Calculated properties

Within DFT (r2SCAN), Y3Zn11 (Immm) is found to have a states at the Fermi level per eV per atom of its element (Y 4d) of 1.06 and a states at the Fermi level per eV per atom of its element (Zn 3d) of 0.010.
Within r2SCAN+rVV10 shifted to the HSE06 gap, triclinic C10H12CuN4O6 (#2) is found to have a refractive index at long wavelengths of 1.69, an electronic permittivity of 2.86, a refractive index at 589 nm of 1.72, a birefringence at long wavelengths of 0.144, a birefringence at 589 nm of 0.156 and a Abbe number of 38.